Computed values

SiMe3Cl adsorbed on chlorinated rutile TiO2(110), with 2.6 terminal Cl and 2.6 bridging Cl per nm², not dissociated, surface concentration 0.87E14 cm-2 / r2SCAN+rVV10 / shortest bond from adsorbate Cl to surface Ti: 2.82 Å / largest change in Si-Cl bond length on adsorption: 0.063 Å / largest change in Si-C bond length on adsorption: -0.012 Å
PCl3 adsorbed on bare TiN(100), coverage 0.86 per nm², reacted: split into PCl2 (on Ti) and Cl (on Ti), 1 P-Cl bond opened / rev-vdW-DF2 / shortest bond from adsorbate Cl to surface Ti: 2.36 Å